First-principles data

Formula  Symmetry  System  Method  Remark  Result
InGaZnO4  P2/m, No. 10  interstitial sulfur (S_i) diffusion, with its cations ordered, path: the lowest for long-range travel along one line, charge +2  DFT (PBEsol)  not checked against measurements  migration barrier 1.25 eV
aqueous half-reaction [MoF(OH)4(H2O)]⁻ + H⁺ + e⁻ ⇌ [MoF(OH)3(H2O)2]⁻  -  -  LC-ωPBE-D3(BJ)/SMD//B3LYP-D4 with no outer waters  the same calculation in ωB97M-V/SMD missed its lab check; the method's mean absolute error on like measurements is 0.44 V  standard-state reduction potential referenced to SHE -0.45 V
hydrogen-terminated silicon (111) with one hydrogen atom on every surface atom  -  band of the C-H stretch of CH2 bonded to C and N (the lower in wavenumber of 2 such; 3 modes per cell) at the reacting site after the step Si-H* + Hf(NEtMe)4 → Si-Hf(NEtMe)3* + HNEtMe, 1.2 nm² supercell  DFT (PBEsol)  the product may have lower forms  intensity-weighted harmonic frequency ΣI_iω_i/ΣI_i 2873 cm⁻¹
SiH/W(110)  -  1.14 nm² surface supercell  RPBE//rev-vdW-DF2  -  ΔEf per adsorbate at 0.9 nm^-2 vs. SiH4(g) and H2(g), mean -1.40 eV; ΔEf per adsorbate at 2.6 nm^-2 vs. SiH4(g) and H2(g), mean -1.41 eV; ΔEf per adsorbate at 5.3 nm^-2 vs. SiH4(g) and H2(g), mean -1.42 eV; ΔEf per adsorbate at 7.9 nm^-2 vs. SiH4(g) and H2(g), mean -1.36 eV; ΔEf per adsorbate at 10.5 nm^-2 vs. SiH4(g) and H2(g), mean -1.16 eV; ΔEf per adsorbate at 12.3 nm^-2 vs. SiH4(g) and H2(g), mean -0.92 eV
P21/c Hf0.5Zr0.5O2 co-doped with 3.12% La and 3.12% Y on the cation sublattice, charge-compensated by vacancies on 1.56% of O sites  -  fully relaxed, single Hf15Zr15LaYO63 SQS  r2SCAN meta-GGA  not checked against measurements  ΔE relative to the polar Pca2_1 phase -37.0 meV per formula unit
freestanding Ga2O3 membrane with (001) faces and 2 cation layers, taken from the β polymorph (C2/m)  -  pristine surface, indexed using lattice parameters 12.2, 3.0 and 5.8 Å  one-shot HSE06 on r2SCAN+rVV10 orbitals and geometries  not checked against measurements; the film left that phase as it relaxed, and what it became depends on the search  slab energy in excess of the bulk crystal divided by the total area of both surfaces 0.752 J m⁻²; energy relative to the bulk β (C2/m) phase 436.9 meV per cation
non-crystalline In-Zn oxide of metal composition In:Zn = 1:1  -  O atom (bonded to 4 Zn; 2.62 Å from the defect) at interstitial H (charge -1; as H on metal; nearest metals Zn at 1.7 Å, In at 1.9 Å, Zn at 2.5 Å, Zn at 3.2 Å and In at 3.3 Å)  r2SCAN meta-GGA  such values missed their lab check; a learned potential made the glass; usually not the lowest form at this charge  C_Q (e²qQ/h) of ¹⁷O 1.90 MHz; EFG asymmetry parameter η 0.27
N_O defect in a-In-Ga-O (In/Ga = 1/5)  -  O site, d(Ga–O) = 1.87, 1.94 Å and d(In–O) = 2.16 Å in the defect-free cell  HISS  a learned potential made the glass; not checked against measurements, and a related check on crystals missed; one site in one model  O vacancy filling energy relative to ½N2 (q = 0 empty, q = -1 filled, EF at the CBM, negative if exothermic) -1.60 eV; O vacancy filling energy relative to ½N2 (q = +2 empty, q = -1 filled, EF at the CBM, negative if exothermic) -3.25 eV
2H-MoS2  P6_3/mmc, No. 194  molybdenum vacancy, N↑ − N↓ equivalent to 1 μB at q = -1 and 0 μB at q = -2  DD-r2SCAN  the spin is unsure; an unsure charge correction  mass-weighted structural difference ΔQ = (Σ mi ΔR_i²)^½ between charge states -1 and -2 1.47 amu^½ Å; largest atomic displacement between the -1 and -2 charge states 0.06 Å
non-crystalline HfO2  -  one Ne atom, most favorable site in one cell, center to nearest glass atom 1.71 Å before insertion, shortest contact after insertion 2.43 Å for Ne–O, no thermal motion  r2SCAN+rVV10  a learned potential made the glass; bonds of the glass change  net Bader charge of the neon atom -0.06 e; maximum host-atom displacement 0.84 Å; energy cost of deforming the glass 0.53 eV
4H-SiC  P63mc  As on Si's site next to O on C's site, 4H polytype, charge +1, on the C site with 4 Si at 1.88 to 1.90 Å and the Si site with 4 C at 1.88 to 1.89 Å, atom: As with 3 C at 1.95 to 1.97 Å, part of the defect  HSE06 ΔSCF on r2SCAN geometries  such values missed their lab check  As 3d BE shift referenced to the arsenic-on-silicon defect with charge +1 -1.64 eV
reaction Co(tmeda)* → Co(CH3N(CH3)CH2CHN(CH3)CH3)* + H* on Al/Co-terminated CoAl(110)  -  tmeda: tetramethylethylenediamine  RPBE//rev-vdW-DF2  this method puts whole depositions too far uphill; may include the slab's own magnetism  reaction energy with each species adsorbed separately 0.45 eV
AlN (wurtzite), Lu content 33.3% of cation sites  -  (0001) film, in-plane biaxial strain -2%, a single quasi-random Al32Lu16N48 configuration  DFT-LDA  not checked against measurements  longitudinal sound velocity v33^D 6.71 km/s
InMe3 adsorbed on fluorinated monoclinic ZrO2(-111), with 18.0 F per nm²  -  associative (non-dissociative) adsorption at 0.75 nm⁻²  HSE06-D3//r2SCAN+rVV10  not checked against measurements; partly dissociated, with a bond stretched by over 18%; the surface is metastable, as it has a lower form; at best metastable, as a reacted form is lower in r2SCAN+rVV10; a bond of the surface opens  adsorption energy, negative when adsorption is favourable -0.92 eV
amorphous Al2O3 with 7.2 OH per nm²  -  reaction O-H* + MoO2Cl2 → O-MoO2Cl* + HCl at a full inhibitor layer of 1,3-diisopropylimidazol-2-ylidene (bound by IiPr → IiPr*; 0.9 per nm²), 1.11 nm² cell, gas at 10 Pa  transition-state theory on r2SCAN+rVV10  not checked against measurements; one patch of a glass that a learned potential made; the slab has a lower form; with estimated vibrations  log10[k_des(product) (s⁻¹)] at 400 °C 10.0; log10 of the reaction probability per surface collision at 400 °C 0.0
clean Rh(111)  -  N atom (in C2CoNO3; bonded to O and Co) of reacted Co(CO)3(NO) (split into C2CoNO3 (on Rh) and CO (on Rh)), surface coverage 1.01 nm⁻²  PBEsol ΔSCF on r2SCAN+rVV10 geometries  its lab check passed, but had no case like this; other products may be lower  N 1s binding energy (referenced to the Fermi level, calibrated to one measured line) 400.22 eV